diamond cubic Si, Ge_Si–Hᵢ center, overall spin moment 0 μB when the defect charge is +1, 1 μB when it is 0 by DD-r2SCAN (remark: one charge is never the lowest (negative U)) => transition level above valence band (+1/0) 0.89 eV, transition level below conduction band (+1/0) 0.25 eV
reaction AlH2(dmap)* → AlH(dmap)* + H* on Cu(111), dmap: 1-dimethylamino-2-propoxide by rev-vdW-DF2 => Al-H distance in the transition state (breaking bond) 2.07 Å, magnitude of the transition state's imaginary frequency (rigid slab) 394 cm-1, net Bader charge on the adsorbate in the transition state 0.44 e
α-Al₂O₃, Nᵢ by DD-RSH-CAM (remark: a lower state may be missing; this method missed its lab check on levels) => zero phonon line (hole capture at charge -1) 5.28 eV, relaxation energy (hole capture at charge -1) 2.16 eV, mean phonon energy (hole capture at charge -1) 80 meV, lower bound on the Huang Rhys factor (hole capture at charge -1) 26.8, classical barrier to nonradiative capture (hole capture at charge -1) 1.13 eV, emission peak if radiative (hole capture at charge -1) 3.12 eV
aqueous cleavage of the Si-O bond of SiF2-O in the ring SiF2O(SiH2O)4 (a cluster model of SiO2) by acid hydrolysis with H3O⁺, 3 additional explicit water molecules, 1 M etchant, associative mechanism by r2SCAN-D4/SMD//B3LYP-D4 (remark: this method missed its lab check; probably too high, as the hydronium must stay beside the bond) => Gibbs energy of the reactant complex relative to the separated reactants (25 °C) 36.1 kJ/mol, Gibbs energy of the first transition state relative to the separated reactants (Si-O forms, 25 °C) 66.7 kJ/mol, Gibbs energy of the first intermediate relative to the separated reactants (adduct, 25 °C) 55.5 kJ/mol, Gibbs energy of the second transition state relative to the separated reactants (H transfer, 25 °C) 68.0 kJ/mol, Gibbs energy of the second intermediate relative to the separated reactants (adduct, 25 °C) 69.1 kJ/mol, Gibbs energy of the third transition state relative to the separated reactants (H transfer, 25 °C) 71.6 kJ/mol
amorphous SiO2 with 4.1 F per nm², reaction HfCp(NMe2)3 → Hf(C5H5)(NMe2)2* + NMe2* (opening one of the surface's Si-O bonds; HfCp(NMe2)3 = (cyclopentadienyl)tris(dimethylamido)hafnium), 1.45 nm² cell by r2SCAN+rVV10 (remark: this method missed its lab check on barriers; one patch of a glass that a learned potential made; the slab has a lower form) => activation barrier (from the adsorbed state) 0.04 eV, transition-state energy (relative to the separated reactants) -0.85 eV
the reaction cyclo[CH(SiH3)CHCHCHCH]* → cyclo[CH(SiH2)CHCHCHCH]* + H* on Si-terminated C54-TiSi2(111) by optB88-vdW//rev-vdW-DF2 (remark: the same calculation in rev-vdW-DF2 missed its lab check) => activation barrier from the adsorbed reactant 0.14 eV, energy of the transition state relative to the gas-phase reactant -0.51 eV
amorphous In-Ga-O with In:Ga = 1:5, O atom (bonded to 1 In and 2 Ga at 1.84 to 2.19 Å), non-defective cell, melt-quench realization 1 by r2SCAN with semicore states (remark: such values missed their lab check; a learned potential made the glass) => quadrupole coupling C_Q of ¹⁷O 4.84 MHz
free-standing HfO₂ slab (parent phase: tetragonal P42/nmc, orientation: (001), cation layers: 6), H₂O adsorbed on both surfaces at 2 per 25 Å² each, indexed to lattice parameters 3.6, 3.6 and 5.2 Å by LDA on r2SCAN+rVV10 geometries (remark: not checked against measurements; the film left that phase as it relaxed, and what it became depends on the search) => excess energy per surface area (mean of both faces, relative to the crystal and free H2O at 0 K) -0.786 J/m², energy relative to the bulk monoclinic (P21/c) phase and free H2O at 0 K -93.2 meV per cation
wurtzite ZnO (space group P63mc), vacancy of Zn next to interstitial H, in its lowest form at each charge by DFT-HSE06 (remark: not checked against measurements) => lowest principal value of the elastic dipole (positive if it expands the crystal) (charge 0) 1.2 eV, middle principal value of the elastic dipole (positive if it expands the crystal) (charge 0) 2.3 eV, highest principal value of the elastic dipole (positive if it expands the crystal) (charge 0) 3.0 eV
the reaction SiH3N(C(CH3)(NCH(CH3)2))(CH(CH3)2)* → iPr-amd* + SiH3* on Si-terminated NiSi2(111), iPr-amd: N,N'-diisopropylacetamidinate by RPBE//rev-vdW-DF2 => energy of the transition state relative to the gas-phase reactant 1.56 eV
PRh₂ (space group #225) by rev-vdW-DF2 (remark: not checked against measurements) => harmonic free energy of formation at 200 °C (from solid Rh and black phosphorus) -0.709 eV/atom, harmonic free energy of formation at 300 °C (from solid Rh and black phosphorus) -0.707 eV/atom, harmonic free energy of formation at 400 °C (from solid Rh and black phosphorus) -0.704 eV/atom
splitting of adsorbed C₂H₅ into adsorbed CH₃CH and one hydrogen adatom on the silicon-terminated (210) face of TiSi (axis lengths b < c < a) by harmonic transition-state theory on rev-vdW-DF2 (remark: this method missed its lab check on barriers; the barrier may be too low, as DFT didn't follow the whole path) => log10 of the forward rate constant in s⁻¹ (200 °C) 7.0, log10 of the forward rate constant in s⁻¹ (300 °C) 7.9, log10 of the forward rate constant in s⁻¹ (400 °C) 8.6, log10 of the backward rate constant in s⁻¹ (300 °C, per site at unit coverages) 5.2
polar orthorhombic (Pca21) Hf0.5Zr0.5O2 with Y on 3.12% of the cation sites, Sc on 3.12% of the cation sites and compensating vacancies on 1.56% of the O sites, stress-free, one quasi-random Hf15Zr15YScO63 cell, single domain, axis 1 the long one and 3 along the polarization as counted from fluorite by DFT-PBEsol (remark: not checked against measurements) => elastic constant C11 363 GPa, elastic constant C22 375 GPa, elastic constant C33 372 GPa, elastic constant C23 128 GPa, elastic constant C13 116 GPa, elastic constant C12 147 GPa
decomposition of adsorbed CHCHCC to adsorbed CHCHC and adsorbed atomic carbon on Al-terminated Al₃Ti(110) by RPBE//rev-vdW-DF2 (remark: not checked against measurements) => reaction energy (each species adsorbed separately) 0.71 eV
gas-phase electron-impact dissociative ionization e + W(C₆H₆)(CO)₃ → W(C₆H₆)(CO)₂⁺ + CO + 2e by r2SCAN-D4//ωB97X-D3(BJ) (remark: not checked against measurements) => thermochemical threshold energy at 0 K 9.83 eV
interstitial O in a stack of amorphous HfO2 between Ti3AlC(001) electrodes, 1.8 Å from the electrode's outer plane at interface 2, 7.2×10¹³ per cm² by DFT-r2SCAN (remark: one site in one model; not checked against measurements) => formation energy at the electrode's Fermi level (against O2 molecules) -5.48 eV
InMe3 adsorbed on fluorinated anatase TiO2(101), with 5.2 terminal F and 5.2 bridging F per nm², coverage 0.86 × 10¹⁴ cm⁻², molecular state by r2SCAN+rVV10 (remark: the gap nearly closes, so it's sensitive to the cell and method; at best metastable, as a reacted form is lower in r2SCAN+rVV10) => shortest bond from adsorbate In to surface F 2.19 Å, largest change in In-C bond length on adsorption 0.368 Å, largest change in C-H bond length on adsorption -0.010 Å
GaInO₄Zn (space group #10), Zn_In, ordered cation arrangement, at the In site with 6 O nearest neighbours, mean distance 2.19 Å, net magnetization 1 μB in charge state 0 and 0 μB in charge state -1, metastable structure in charge state -1 by DFT-HSE06 (remark: such values missed their lab check) => effective phonon energy (charge 0, along the 0/-1 configuration coordinate) 37 meV, relaxation energy (charge -1, from the geometry of charge 0) 0.66 eV, Huang Rhys factor (charge -1, from the geometry of charge 0) 14, effective phonon energy (charge -1, along the 0/-1 configuration coordinate) 40 meV, emission width at 0 K (electron capture at charge 0) 0.45 eV
Hf₀.₅Zr₀.₅O₂:Ti (Pca2₁, Ti on 6.25% of cation sites), film orientation (001), -2% biaxial strain, single quasi-random Hf₁₅Zr₁₅Ti₂O₆₄ supercell, lowest unconstrained path located for switching 32 formula units by DFT-PBEsol (remark: not checked against measurements; the path passes a structure below both polar states) => switching barrier 27.4 meV per formula unit
a-InGaZnO (In:Ga:Zn = 4:2:3), In atom (bonded to 6 O at 2.13 to 2.28 Å), non-defective cell, melt-quench realization 4 by r2SCAN with semicore states (remark: such values missed their lab check, which had only other elements; a learned potential made the glass) => quadrupole coupling C_Q of ¹¹⁵In -146 MHz
SiO₂/Si(111) stack, O atom (bonded to 2 Si at 1.62 Å with an angle of 148°; 2.5 Å from the defect's centre; 1.0 Å into the amorphous SiO2 from the interface) at interstitial H (charge +1; 0.7 Å into the Si from the interface) in a stack by r2SCAN ΔSCF on HSE06 geometries (remark: atoms' shifts narrowly missed their lab check; one small model of the interface) => core-level O 1s binding-energy shift (relative to the mean line inside the amorphous SiO2 without the defect) -0.14 eV
ScGe2 (space group Cmcm), (110) top surface, current in that plane and perpendicular to [001], single crystal with fully diffuse surfaces by r2SCAN + a Boltzmann size-effect model (remark: not checked against measurements; its bulk resistivity comes from a calculation that missed its lab check) => thin-film resistivity at 295 K (5 nm thick) 50.0 μΩ cm, thin-film resistivity at 295 K (10 nm thick) 40.0 μΩ cm, thin-film resistivity at 295 K (20 nm thick) 35.0 μΩ cm
TaN (space group P-6m2), B trapped at a vacancy of N by PBEsol on rescaled r2SCAN geometries (remark: not checked against measurements) => log10 of the vacancies per host atom needed to trap half of the B (100 °C) -95.4, log10 of the vacancies per host atom needed to trap half of the B (400 °C) -53.0, log10 of the vacancies per host atom needed to trap half of the B (800 °C) -33.3
anatase-type TiO₂ with Ti-site co-doping by 1 La and 1 Ta per 16 formula units, most stable configuration found, fully relaxed cell, C2 symmetry, ideal anatase axes with a ≤ b by DFT-PBEsol (remark: not checked against measurements; includes local shifts around the defects) => mean polar displacement of Ti along a 0.014 Å, mean polar displacement of Ti along b 0.014 Å, mean polar displacement of Ti along c 0.000 Å
amorphous In-Ga-Zn oxide (In:Ga:Zn = 2:1:2), H atom (neighbours Ga at 1.53 Å (which has 3 O); nearest O at 2.70 and 2.75 Å; H at 2.08 Å) at an O vacancy holding two H (charge 0; as two H on metals; the missing O was bonded to 3 In and 1 Ga; nearest metals Ga at 1.9 Å, In at 2.3 Å, In at 2.6 Å, In at 2.6 Å and Ga at 3.3 Å) by DFT-r2SCAN (remark: such values missed their lab check, which had only other elements; a learned potential made the glass) => quadrupole coupling C_Q of ²H 0.087 MHz, field-gradient asymmetry η 0.03
a-InGaZnO (In:Ga:Zn = 3:1:1), Zn atom (bonded to 5 O; 3.35 Å from the defect) at an O vacancy (charge 0; the missing O was bonded to 2 In and 1 Zn; nearest metals In at 1.7 Å, Zn at 1.8 Å, In at 1.9 Å, In at 3.3 Å and Zn at 3.3 Å) by HSE06 on r2SCAN geometries (remark: such values missed their lab check; a learned potential made the glass; it may ionize in a larger cell; includes a lasting rearrangement of the glass) => quadrupole coupling C_Q of ⁶⁷Zn -13.9 MHz
β-N₄Si₃, C_N–V_N center, lowest-energy configuration for each charge state by DFT-r2SCAN (remark: not checked against measurements) => transition level above valence band (+2/0) 0.48 eV, pressure coefficient of the transition level's height above the valence band (+2/0) -25 meV/GPa, pressure coefficient of the transition level's depth below the conduction band (+2/0) 40 meV/GPa
reaction Co(acac)3(g) + 2 Si2Cl6(g) + 3/2 H2(g) → CoSi(s) + 3 SiCl4(g) + 6 C2H4(g) + 3 CO2(g), acac: acetylacetonate by rev-vdW-DF2 (remark: this method missed its lab check, putting depositions too far uphill) => electronic reaction energy 2.74 eV, reaction free energy with each gas at 1 bar (200 °C) -3.18 eV, reaction free energy with each gas at 1 bar (300 °C) -4.33 eV, reaction free energy with each gas at 1 bar (400 °C) -5.46 eV
a 6-atom Rh cluster on a free monolayer of MoS2, with one top S in 16 missing, lowest form found, unreacted with the surface by DFT-PBEsol (remark: the same calculation in r2SCAN+rVV10 missed its lab check; rests on an intact structure that is metastable against reacting with the surface) => energy per atom relative to the bulk metal 1.68 eV, binding energy per atom against free atoms (positive if bound) 5.00 eV
bare Cu(111) against SiOCH (modelled by methylated amorphous SiO₂ with 2.8 Si-CH₃ and 1.4 OH per nm²), initial uptake of bis(ethylcyclopentadienyl)ruthenium after the inhibitor pyrrole (100 Pa; a layer with a one-molecule gap in each cell wherever it stays), precursor partial pressure 10 Pa by transition-state theory on optB88-vdW//r2SCAN+rVV10 (no better than guessing on published processes) (remark: r2SCAN+rVV10 missed its lab check on sticking probabilities; first steps on ideal surfaces, not a film's selectivity; one patch of a glass that a learned potential made; the limits are for a further step that takes 1 s or no time; the slab may have a lower form; this approach missed its lab check on selectivity; uptake on Cu(111) is rough; uptake on SiOCH may be too high) => lower limit of log10 of the uptake rate on Cu(111) over that on SiOCH (150 °C) 9.4, lower limit of log10 of the uptake rate on Cu(111) over that on SiOCH (250 °C) 9.8, lower limit of log10 of the uptake rate on Cu(111) over that on SiOCH (350 °C) 7.6, upper limit of log10 of the uptake rate on Cu(111) over that on SiOCH (150 °C) 18.1, upper limit of log10 of the uptake rate on Cu(111) over that on SiOCH (250 °C) 13.2, upper limit of log10 of the uptake rate on Cu(111) over that on SiOCH (350 °C) 10.4
BH₂N(C(CH₃)(NCH₃))(CH₃)* → Me-amd* + BH₂* on the Ru(101̄5) surface, Me-amd: N,N'-dimethylacetamidinate by optB88-vdW//rev-vdW-DF2 (remark: not checked against measurements) => reaction energy (each species adsorbed separately) -0.31 eV
pristine NiAl (110) facet, F atom (bonded to Al of the surface) of reacted hexafluorobutadiene (split into 2 × F (on Al) and C4F4 (on Al and Ni)), θ = 1.08 nm⁻² by PBEsol ΔSCF on r2SCAN+rVV10 geometries (remark: not checked against measurements; other products may be lower) => core-level F 1s binding-energy shift (relative to F bonded to C in gaseous C4F6, 1.31 Å from its heavy neighbour, after adding the adsorbate-free surface's work function) -6.56 eV